Calculated properties

Crystal	Case	Theory	Remark	Result
hydroxylated bixbyite In2O3(111) substrate with 3.4 × 10¹⁴ bridging OH groups/cm²	O atom (in C9H21O3Ti; bonded to C and Ti) of the adsorbed product of the step O-H* + Ti(OiPr)4 → O-Ti(OiPr)3* + iPrOH, 0.56 nm⁻² coverage	r2SCAN ΔSCF on r2SCAN+rVV10 geometries	not checked against measurements; the product may have lower forms	core-level O 1s binding-energy shift (relative to O bonded to C and Ti in gaseous Ti(OiPr)4) -0.22 eV; initial-state part of the O 1s shift (relative to O bonded to C and Ti in gaseous Ti(OiPr)4) 0.58 eV; final-state (screening) part of the O 1s shift (relative to O bonded to C and Ti in gaseous Ti(OiPr)4) -0.80 eV
β-phase Ga2O3 (010) facet with a hydroxyl layer of 5.8 terminally bound and 5.8 bridge-bonded OH per nm²	O atom (in CHO2; bonded to C, and to Ga of the surface; one of 2 alike) of the adsorbed product of the step OH* + HCOOH → O2CH* + H2O, 0.73 nm⁻² coverage	HSE06 ΔSCF on r2SCAN+rVV10 geometries	not checked against measurements; the product may have lower forms	core-level O 1s binding-energy shift (relative to O bonded to C in gaseous HCOOH) -1.57 eV
hydroxylated α-Al2O3(0001), with 15.3 bridging OH per nm²	O atom (in a molecule with no bond to the surface; bonded to C and Si; accepting 2 H bonds from O) of intact adsorbed SiMe3(OEt), coverage 0.73 per nm²	HSE06 ΔSCF on r2SCAN+rVV10 geometries	not checked against measurements	core-level O 1s binding-energy shift (relative to O bonded to C and Si in gaseous SiMe3(OEt)) -0.53 eV
baddeleyite-type HfO2	copper in an interstitial position next to magnesium incorporated on the hafnium sublattice, charge -1, atom: O with 2 Hf at 2.02 to 2.11 Å, 1 Mg at 2.10 Å and 1 Cu at 2.16 Å, 2.1 Å from the defect	HSE06 ΔSCF on r2SCAN geometries	such values missed their lab check	core-level O 1s binding-energy shift (relative to the same site in the perfect crystal) -0.53 eV; core-level O 1s binding-energy shift (relative to the mean over O's sites in the perfect crystal) -0.79 eV
lanthanum-doped HfO2/SiO2 on (001) silicon	O atom (bonded to 2 Hf at 2.00 to 2.01 Å and 1 La at 2.32 Å; 4.9 Å from the defect's centre; 2.3 Å into the amorphous HfO2 from the SiO2/HfO2 interface nearest the channel's upper face) at an O vacancy with added H (charge +1; at the SiO2/HfO2 interface nearest the channel's upper face) in a stack	r2SCAN ΔSCF on HSE06 geometries	atoms' shifts narrowly missed their lab check; one small model of the interface; includes a wider rearrangement of the stack; atoms move off their sites	core-level O 1s binding-energy shift (relative to the same atom without the defect) 0.06 eV
amorphous InGaZnO_x (In/Ga/Zn molar ratio 2/1/2)	O atom (of those within 4 Å) whose 1s level changes most at an O vacancy holding two H (charge 0)	r2SCAN ΔSCF	not checked against measurements; a learned potential made the glass; some sites include a lasting rearrangement of the glass	core-level O 1s binding-energy shift (relative to its element's mean in the defect-free film, mean over 7 sites) -0.07 eV; core-level O 1s binding-energy shift (relative to its element's mean in the defect-free film, lowest of 7 sites) -0.78 eV; core-level O 1s binding-energy shift (relative to its element's mean in the defect-free film, highest of 7 sites) 0.74 eV; scatter (1σ) of the core-level O 1s binding-energy shift (over 7 sites) 0.51 eV